Task: estimate the DFT-PBEsol result for the band of the symmetric C-H stretch of CH3 bonded to Si (3 modes per cell) at the reacting site before the step O-H* + HfCl4 → O-HfCl3* + HCl on (101) surface of low cristobalite (SiO$_2$) carrying 2.4 Me3SiO and 2.4 OH groups per nm² (A$_{cell}$ = 1.6 nm²) (remark: not checked against measurements; one of several forms of this termination; rough, from few k-points).
Answer: per-cell infrared absorption intensity summed over x and y in the surface plane 6.8 km/mol

Task: estimate the r2SCAN+rVV10 result for the band of the Si-N stretch of NH2 bonded to Hf and Si (the lower in wavenumber of 2 such; one mode per cell) at the reacting site after the step N-H* + N-HfCl3* → (N)2HfCl2* + HCl (earlier: HfCl4 binds at N-H and loses Cl as HCl) on β-Si$_3$N$_4$(0001) functionalized with NH$_2$ at 6.0/nm² and NH at 6.0/nm² (A$_{cell}$ = 1.5 nm²) (remark: not checked against measurements; the product may have lower forms; less sure, as it couples to atoms that were held).
Answer: infrared intensity per cell for polarization perpendicular to the surface 6.8 km/mol

Task: estimate the r2SCAN+rVV10 result for the band of the wag of H bonded to B and Ge (mixed with the rock of BH2 bonded to two Ge; twist of BH2 bonded to two Ge; one mode per cell) at the reacting site after the step B2H6(g) → BH3* + BH3(g) (at two bonded surface atoms (bare Ge and bare Ge)) on Si(110) with adsorbed H covering the rest of the surface (A$_{cell}$ = 1.3 nm²) (remark: not checked against measurements; the product may have lower forms).
Answer: infrared intensity per cell for polarization perpendicular to the surface 0.0 km/mol